Simulation summary

| Compound | Symmetry | Functional | Result |
|---|---|---|---|
| Hf₅TiN₅ | No. 12 | r²SCAN | shear modulus μ 139 GPa; E-modulus 351 GPa |
| BiInTe₃ | No. 166 | r²SCAN+rVV10 | K0 32 GPa |